First-principles data

[HSE06] InP, pair made of a phosphorus antisite on the indium site and silicon on the indium site (P_In–Si_In), charge +2, spin 1/2, about Cs symmetry, nucleus: In with 4 P at 2.54 to 2.62 Å, 2.62 Å from the atom with the most spin, mean of 2 alike (remark: the isotropic part lacks core polarization): A_iso(¹¹⁵In) = -54.7 MHz, axial hyperfine parameter b for indium-115 (with A∥ = a + 2b) = 1.01 MHz
[DD-PBE0 on HSE06 geometries] c-In₂O₃, pair made of carbon on the oxygen site and fluorine on the oxygen site (C_O–F_O), charge 0, spin 1/2, about C1 symmetry, nucleus: In with 4 O at 2.11 to 2.23 Å and 1 C at 2.17 Å, 2.17 Å from the atom with the most spin (remark: this charge is never the stable one; the isotropic part lacks core polarization): A_iso(¹¹⁵In) = 60.1 MHz, axial hyperfine parameter b for indium-115 (with A∥ = a + 2b) = 18.7 MHz
[r2SCAN on HSE06 geometries] InGaZnO4 in P2/m, Li on Zn's site next to W on In's site, Ga and Zn ordered in rows, charge 0, spin 1, on the In site with 6 O at a mean 2.19 Å, about C1 symmetry, nucleus: In with 6 O at 2.14 to 2.24 Å, 3.35 Å from the atom with the most spin (remark: sensitive to the k-mesh; the isotropic part lacks core polarization): A_iso(¹¹⁵In) = 307 MHz, axial hyperfine parameter b for indium-115 (with A∥ = a + 2b) = 2.38 MHz
[HSE06] Si, pair made of an indium substitutional and a chromium interstitial (In_Si–Crᵢ), charge +1, spin 2, about Cs symmetry, nucleus: In with 4 Si at 2.45 to 2.68 Å and 1 Cr at 2.61 Å, part of the defect, 2.61 Å from the atom with the most spin (remark: rough, as it's sensitive to the k-mesh; the isotropic part lacks core polarization): A_iso(¹¹⁵In) = -18.9 MHz, axial hyperfine parameter b for indium-115 (with A∥ = a + 2b) = -11.6 MHz
[r2SCAN on HSE06 geometries] monoclinic HfO₂ in P2₁/c, pair made of indium on the hafnium site and zirconium on the hafnium site (In_Hf–Zr_Hf), charge 0, spin 1/2, about C1 symmetry, nucleus: In with 7 O at 2.09 to 2.49 Å, part of the defect, 2.49 Å from the atom with the most spin (remark: the isotropic part lacks core polarization): A_iso(¹¹⁵In) = -121 MHz, axial hyperfine parameter b for indium-115 (with A∥ = a + 2b) = 2.32 MHz
[DD-PBE0 on HSE06 geometries] GaN, pair made of calcium on the gallium site and indium on the gallium site (Ca_Ga–In_Ga), charge +1, spin 1, about Cs symmetry, nucleus: In with 4 N at 2.08 to 2.12 Å, part of the defect, 4.83 Å from the atom with the most spin (remark: the isotropic part lacks core polarization): A_iso(¹¹⁵In) = -5.79 MHz, axial hyperfine parameter b for indium-115 (with A∥ = a + 2b) = 0.35 MHz
[HSE06] rutile SnO₂, indium on the tin site (In_Sn), charge 0, spin 1/2, about Cs symmetry, nucleus: In with 6 O at 2.09 to 2.29 Å, part of the defect, 2.29 Å from the atom with the most spin (remark: the isotropic part lacks core polarization): A_iso(¹¹⁵In) = -42.9 MHz, axial hyperfine parameter b for indium-115 (with A∥ = a + 2b) = -1.59 MHz